First-principles data

orthorhombic intermetallic BaPd2Al5 (Immm), (010) surface plane, film thickness 11.0 Å; PBEsol; workfunction 3.6 eV
Ba3EuH4Cl4 (I4mm); HSE06; maximum site-projected spin moment 6.871 Bohr magnetons; energy relative to the composition-weighted average of EuHCl and BaHCl in their P4/nmm forms 9.815 meV/atom